First-principles data

HSE06 + spin-orbit coupling run on Nb2O3 [C2/c] finished: σ/τ at zero doping and T = 300 K = 74 ×10¹⁸ per Ω m s, σ/τ at zero doping and T = 600 K = 74 ×10¹⁸ per Ω m s, σ/τ at zero doping and T = 900 K = 76 ×10¹⁸ per Ω m s
r²SCAN run on Y2HfS5 [Pnma] finished: calculated direct gap Eg,dir with spin-orbit coupling included = 1.53 eV
r2SCAN+rVV10 and r2SCAN run on GeSb2Te4 [R3m] finished: elastic stiffness constant C11 = 73.4 GPa, elastic stiffness constant C12 = 23.4 GPa, elastic stiffness constant C13 = 17.2 GPa, elastic stiffness constant C33 = 41.7 GPa, elastic stiffness constant C44 = 13.5 GPa, elastic stiffness constant C14 = -3.3 GPa
r2SCAN + spin-orbit coupling run on Hf2TiNi4Sb4 [I-42m] (remark: The undoped crystal's own electrons and holes change the coefficient by 10 μV/K or more up to 10¹⁸ per cm³ at 600 K and up to 10¹⁹ at 900 K, and the second set's often at heavier doping and lower temperature too. Those values hang on the gap, and on giving electrons and holes the same relaxation time. HSE06 gives these bands a gap of 0.73 eV) finished: intrinsic σ/τ along the a axis at 300 K = 1.6e-05 ×10¹⁸ per Ω m s, intrinsic σ/τ along the a axis at 600 K = 0.026 ×10¹⁸ per Ω m s, intrinsic σ/τ along the a axis at 900 K = 0.37 ×10¹⁸ per Ω m s, undoped electrical conductivity over relaxation time along the c axis at 300 K = 9.9e-06 ×10¹⁸ per Ω m s, undoped electrical conductivity over relaxation time along the c axis at 600 K = 0.015 ×10¹⁸ per Ω m s, undoped electrical conductivity over relaxation time along the c axis at 900 K = 0.25 ×10¹⁸ per Ω m s